Formula, Case, Method, Remark, Result
polar orthorhombic HfO₂ (space group 29) with cation-site Y at 12.5% and compensating O vacancies on 3.12% of the O sublattice, "(111) film, +2% biaxial strain, Hf₂₈Y₄O₆₂ SQS cell, homogeneous polarization switching via the tetragonal phase", r²SCAN+rVV10, not checked against measurements, "polarization reversal barrier 34.5 meV per formula unit; ΔE between final and initial polarization states, E_final − E_initial, with dopants kept on their original sites 29.7 meV per formula unit; spontaneous polarization P_s (half the switched charge along c) 36.3 μC/cm²; spontaneous polarization along the film normal 20.5 μC/cm²"
wurtzite AlN with Mg on 25% of the cation sites and Ta on 12.5% of the cation sites, "(0001) film at -3% biaxial strain, one quasi-random Al30Mg12Ta6N48 cell, lowest unconstrained path found for polarization reversal in 48 formula units", r2SCAN, not checked against measurements, polarization reversal barrier 73.1 meV per formula unit
Be-Si co-doped wurtzite AlN with 16.7% Be and 16.7% Si on the cation sites, "zero stress, one Al₃₂Be₈Si₈N₄₈ SQS supercell, coherent switching path through the planar layered-hexagonal structure", LDA, not checked against measurements, "polarization reversal barrier 268.2 meV per formula unit; ΔE between final and initial polarization states, E_final − E_initial, with dopants kept on their original sites 1.6 meV per formula unit; spontaneous polarization P_s (half the switched charge along c) 143.5 μC/cm²"
wurtzite AlN with Zn on 8.33% of the cation sites and Ge on 8.33% of the cation sites, "stress-free, one quasi-random Al40Zn4Ge4N48 cell, uniform polarization reversal through the layered hexagonal structure", r2SCAN, not checked against measurements, "polarization reversal barrier 279.3 meV per formula unit; ΔE between final and initial polarization states, E_final − E_initial, with dopants kept on their original sites 1.8 meV per formula unit; spontaneous polarization P_s (half the switched charge along c) 135.1 μC/cm²"
polar orthorhombic ZrO₂ (space group 29) with cation-site Ga at 6.25% and compensating O vacancies on 1.56% of the O sublattice, "(001) film under +1% biaxial strain, one quasirandom Zr₃₀Ga₂O₆₃ supercell, lowest of the unconstrained polarization-reversal paths found, 32 f.u. reversed", PBEsol, not checked against measurements; the path passes a structure below both polar states, polarization reversal barrier 18.2 meV per formula unit
polar orthorhombic (Pca21) ZrO2 with In on 6.25% of the cation sites and compensating vacancies on 1.56% of the O sites, "(111) film at -2% biaxial strain, one quasi-random Zr30In2O63 cell, uniform polarization reversal with the polar and spacer layers swapping roles", r2SCAN, not checked against measurements, "polarization reversal barrier 25.9 meV per formula unit; ΔE between final and initial polarization states, E_final − E_initial, with dopants kept on their original sites 14.1 meV per formula unit; spontaneous polarization P_s (half the switched charge along c) 50.4 μC/cm²"
Si-alloyed polar Pca2₁ Hf₀.₂₅Zr₀.₇₅O₂ with Si on 6.25% of cation sites, "0 GPa, one Zr₂₃Hf₇Si₂O₆₄ quasirandom supercell, spatially uniform +P to −P switching, tetragonal pathway", r²SCAN+rVV10, not checked against measurements; a more distorted form of the stress-free polar phase is lower; the path passes a structure below both polar states, polarization reversal barrier 17.7 meV per formula unit
polar orthorhombic HfO₂ (space group 29) with cation-site Mg at 6.25% and compensating O vacancies on 3.12% of the O sublattice, "(001) film under -2% biaxial strain, one quasirandom Hf₃₀Mg₂O₆₂ supercell, lowest of the unconstrained polarization-reversal paths found, 32 f.u. reversed", HSE06 on r²SCAN+rVV10 geometries, not checked against measurements, polarization reversal barrier 33.2 meV per formula unit